First-principles data

Q: What does DFT (r2SCAN) give for triclinic ZrRuO$_4$ (#2)?
A: The volume is 11.2 Å³ per atom.

Q: What does LAK give for orthorhombic NaAlSi$_5$ (#36)?
A: The density is 2.22 g/cm³ and the energy above competing phases is 91 meV/atom.

Task: estimate the r²SCAN+rVV10 result for cubic Be$_7$C$_2$N$_2$ (#227).
Answer: shear modulus 229 GPa and Young's modulus 507 GPa

Task: estimate the DFT (r2SCAN) result for hexagonal ordered Ga$_{0.6}$Al$_{0.4}$N (#186).
Answer: formation energy -1.04 eV per atom

Q: What does DFT (r2SCAN) give for Ti2Ga2N (C2/m)?
A: The magnetic moment is 0.00 μB per atom.

Q: What does r²SCAN+rVV10 give for trigonal La$_{12}$Ti$_{12}$As$_{25}$ (#143) (ISPIN = 1)?
A: The calculated band gap is 0.00 eV.

Q: What does DFT (r2SCAN) give for Fe3O2F4 (P42/mnm)?
A: The magnetic moment is 0.00 μB per atom.

Task: estimate the DFT (r2SCAN) result for triclinic BaY$_2$Mg$_2$C$_3$ (#2).
Answer: density 3.53 g/cm³, energy above competing phases 84 meV/atom, cohesive energy 4.81 eV/atom and states at Fermi level 0.40 per eV per atom

Q: What does r²SCAN+rVV10 give for monoclinic Ag$_2$TaSbO$_6$ (#12)?
A: The density is 8.62 g/cm³, the energy above competing phases is 17 meV/atom and the cohesive energy is 5.17 eV/atom.

Q: What does DFT (r2SCAN) give for tetragonal LiNi$_2$Pd$_9$Te$_2$ (#123)?
A: The formation energy is -0.20 eV per atom.

Task: estimate the hybrid DFT (HSE06) result for orthorhombic BaAu$_2$GeS$_4$ (#50).
Answer: calculated band gap 2.48 eV

Q: What does DFT (r2SCAN) give for orthorhombic VWN$_3$ (#70)?
A: The volume is 10.3 Å³ per atom.

Q: What does DFT (r2SCAN) give for tetragonal Fe$_4$Co$_3$Al (#127)?
A: The bulk modulus is 184 GPa.

Q: What does DFT (r2SCAN) give for SrTh2H6 (P-3m1)?
A: The magnetic moment is 0.00 μB per atom.

Q: What does DFT (r2SCAN) give for orthorhombic Er$_2$Ga$_3$N$_5$ (#31) (ISPIN = 1)?
A: The density is 8.14 g/cm³.

Q: What does DFT (r2SCAN) give for ScIn3O6 (C2)?
A: The magnetic moment is 0.00 μB per atom.

Q: What does r²SCAN+rVV10 give for monoclinic BiSc$_3$O$_6$ (#7)?
A: The calculated least direct gap is 3.40 eV.

Task: estimate the r²SCAN+U result for Cr5Nb2W2O18 (P42nm).
Answer: magnetic moment 0.00 μB per atom

Task: estimate the DFT (r2SCAN) result for La7B (P-31m) (remark: the magnetic order is undecided).
Answer: magnetic moment 0.00 μB per atom

Task: estimate the r²SCAN+rVV10 result for orthorhombic Nb$_2$VS$_4$ (#60).
Answer: volume 17.0 Å³ per atom

Task: estimate the DFT (r2SCAN) result for the (110) surface of Sr2CoPd2Si (C2/m).
Answer: work function 2.32 eV

Task: estimate the DFT (r2SCAN) result for monoclinic BeBH$_4$ (#12).
Answer: mass that it can give off as H2 16.90 %

Q: What does DFT (r2SCAN) give for triclinic BaHgGe$_2$O$_6$ (#1)?
A: The density is 6.35 g/cm³, the energy above competing phases is 47 meV/atom and the cohesive energy is 4.58 eV/atom.

Q: What does DFT (r2SCAN) give for L10 TiGa?
A: The formation energy is -0.53 eV per atom.

Q: What does DFT (r2SCAN) give for the (310) facet of cubic ZnAl$_2$S$_4$ (#227)?
A: The surface energy is 0.71 J/m².

Task: estimate the r²SCAN+rVV10 result for triclinic Mo$_3$S$_7$ (#1).
Answer: density 4.25 g/cm³, energy above competing phases 12 meV/atom and cohesive energy 4.83 eV/atom

Task: estimate the DFT (r2SCAN) result for cubic Mn$_5$Te$_8$ (#216).
Answer: largest atomic moment 4.20 μB, magnetisation 0.60 T, size of the spin polarisation at Fermi level 100 % and lead of parallel spins over the best other order 25 meV per magnetic atom

Task: estimate the r²SCAN+rVV10 result for NiScAlS4 (P4122).
Answer: magnetic moment 0.00 μB per atom

Q: What does DFT (r2SCAN) give for trigonal Ta$_3$CN (#156)?
A: The volume is 12.6 Å³ per atom.

Task: estimate the hybrid DFT (HSE06) result for Cr1 O4 Ru1 (P21/c, #14).
Answer: calculated band gap 0.00 eV

Task: estimate the r²SCAN+rVV10 result for monoclinic Ti$_2$Ni$_3$As$_4$ (#12).
Answer: formation energy -0.62 eV per atom

Task: estimate the DFT (r2SCAN) result for monoclinic Ga$_2$S$_3$.
Answer: magnetic moment 0.00 μB per atom